First-principles data

formula & case & theory & remark & result \\
\hline
α-cristobalite SiO$_{2}$(101) surface with 4.9 single silanol groups per nm² & band of the bend of OH bonded to Hf and Si (one mode per cell) at the reacting site after the step B-O-H* + HfCl4 → B-O-HfCl3* + HCl (earlier: BCl3 binds at O-H and loses Cl as HCl, then H2O replaces the grafted group's Cl with OH, releasing HCl (twice)), A$_{cell}$ = 1.6 nm² & rev-vdW-DF2 & such values missed their lab check in r2SCAN+rVV10; the product may have lower forms & harmonic wavenumber 997 cm-1 \\
monoclinic HfO$_{2}$ & La–Sc defect pair (La$_{Hf}$–Sc$_{Hf}$), charge -1, spin 1/2, about C1 symmetry, nucleus: Sc with 7 O at 2.03 to 2.63 Å, part of the defect, 2.04 Å from the atom with the most spin & PBEsol on HSE06 geometries & transition-metal guests' couplings missed their lab check; this charge is never the stable one & isotropic ⁴⁵Sc hyperfine coupling a -7.31 MHz; axial ⁴⁵Sc hyperfine coupling b (A∥ = a + 2b) 0.97 MHz \\